## Ba4AsO (Cm)
r2SCAN+rVV10 results
formation energy: -1.44 eV per atom

## TlTaS3 (Pnma), interstitial Ta, in the growth that favours it most
r2SCAN with HSE06 band edges results
remark: further charges may be stable
formation energy with Fermi level at valence band top (charge +5): -2.66 eV
formation energy with Fermi level at valence band top (charge +4): -1.68 eV
formation energy with Fermi level at valence band top (charge +3): -0.65 eV
formation energy with Fermi level at valence band top (charge +2): 0.40 eV
formation energy with Fermi level at valence band top (charge +1): 1.48 eV
formation energy with Fermi level at valence band top (charge 0): 2.57 eV